rev-vdW-DF2 gives GeBi4Te7 (P-3m1) an electron band mass of 0.11 mₑ. Experiment gives GeBi4Te7 (P-3m1) an electron mass of 0.27 m_e (conductivity mass, strongly degenerate n-type, reflectivity).
PBE predicts that CaTiO2S (P3m1) (remark: doubtful) has an electron band mass of 2.00 mₑ.
WC predicts that ordered Ga0.75Al0.25P0.875As0.125 (P3m1) has an electron band mass of 0.29 mₑ.
LDA predicts that Mg2SnS4 (Pnma) (uniaxial strain ∥ [010]: +1.2%) has an electron band mass of 0.24 mₑ.
PBEsol gives YGa4N5 (R-3m) an electron band mass of 0.25 mₑ.
PBEsol gives Al5P4As (I-4) (-2% biaxial strain in the (001) plane) an electron band mass of 0.32 mₑ.
PBE predicts that Sc5In2N7 (I4/mmm) (+1% (110) biaxial strain) (remark: doubtful: the gap is so narrow that the bands may be inverted) has an electron band mass of 0.25 mₑ.
PBE+D3 gives MgZnPI (P3m1) (under 8 GPa) an electron band mass of 0.22 mₑ.